| compound | symmetry | case | method | remark | result |
|---|---|---|---|---|---|
| KRbZnSe2 | Ima2 | - | N12 | - | conduction-band effective mass 0.24 mₑ |
| NaAgTl2S2Se2 | C2 | - | DFT-HSE06 | doubtful: the cell and its end members may not have kept one structure | energy relative to the composition-weighted average of AgTlSSe and NaTlSSe in their I212121 forms 3.149 meV atom⁻¹ |
| FeNi2Te4 | C2/m | - | SevenNet-0 (machine-learned potential) | without LO-TO splitting | highest optical phonon frequency at Γ 176 1/cm |
| In5Al2As4Sb3 | R3m | - | SevenNet-l3i5 (machine-learned potential) | - | incompressibility 46 GPa |
| Sr2NiZnN | P4/mmm | - | MACE-MPA-0 (machine-learned potential) | - | C44 22.22 GPa; Voigt-Reuss-Hill Poisson ratio ν_VRH 0.276; aggregate compressional wave velocity V_P 4.094 km s⁻¹; polycrystalline shear wave velocity 2.279 km s⁻¹; θ_D^el 271.3 K |
| TiAl | Pnma | - | DFT-r2SCAN | - | average volume per atom 16 A^3/atom |
| AcScTeO6 | P312 | - | DFT-HSE06 | - | enthalpy of formation -2.6 eV atom⁻¹ |
| AlSc2In | Pmmm | - | HSE12s | - | lowest optical phonon frequency at Γ (imaginary shown as negative) 131.9 1/cm |
| WRuNi2 | I-4m2 | - | DFT-PBEsol | - | orientation-averaged ρλ product 9.848 10⁻¹⁶ Ω m²; in-plane ρ_0 × λ (⊥ c) 11.41 10⁻¹⁶ Ω m²; out-of-plane (c-axis) ρλ product 7.728 10⁻¹⁶ Ω m²; Voigt-Reuss-Hill Poisson ratio ν_VRH 0.323; aggregate compressional wave velocity V_P 5.797 km s⁻¹; polycrystalline shear wave velocity 2.967 km s⁻¹ |
| Ca2In2Se5 | P-3m1 | - | M06-SX | - | calculated E_g^dir 1.304 eV |
| PbFCl-type LaSeF | P4/nmm | - | DFT-r2SCAN | without LO-TO splitting | highest optical phonon frequency at Γ 295 1/cm |
| CoInSi | P2_1/m | (010) plane strained biaxially by +1% | DFT-HSE06 | - | calculated energy gap 0.0 eV |